First-principles data

At the optB88-vdW level, a sheet of HfSiTe (biaxial in-plane strain ε = +2%) shows a mean in-plane stress (σxx + σyy)/2 (negative in compression) of 3.715 N/m.
At the PBEsol level, a sheet of GeSb2S4 (biaxial in-plane strain ε = -1%) (remark: doubtful) shows a mean in-plane stress (σxx + σyy)/2 (negative in compression) of -1.590 N/m.
According to PBEsol, a sheet of As (+2% biaxial strain in its plane) has a mean in-plane stress (σxx + σyy)/2 (negative in compression) of 1.466 N/m.
According to PBEsol, a sheet of HfSeO (biaxial in-plane strain ε = +2%) has a mean in-plane stress (σxx + σyy)/2 (negative in compression) of 2.944 N/m.
At the PBE level, a sheet of In3GaTe4 (+3% biaxial strain in its plane) shows a mean in-plane stress (σxx + σyy)/2 (negative in compression) of 1.458 N/m.
At the RPBE level, a sheet of ZrTiSe4 (biaxial in-plane strain ε = +2%) shows a mean in-plane stress (σxx + σyy)/2 (negative in compression) of 1.365 N/m.
According to PBEsol, a sheet of C (biaxial in-plane strain ε = -1.5%) has a mean in-plane stress (σxx + σyy)/2 (negative in compression) of -6.802 N/m.